SiO$_{2}$/Si$_{0.5}$Ge$_{0.5}$(001) strained to Si, Si dangling bond (backed by two Si and one Ge, a centre of the Pb family) near the interface, 0.9 Å into the Si0.5Ge0.5 from interface 1, total charge -1, reaction: Si-H + H in a bond of the channel → bare Si + H2; HSE06 + transition-state theory with a kT/h prefactor (remark: one path at one site in one model; the bonds that change differ from those named; the products have a lower arrangement; this method missed its lab check); log10 of the zero-point-corrected reverse rate per second (at 125 °C): 4.1; log10 of the zero-point-corrected reverse rate per second (at 400 °C): 7.9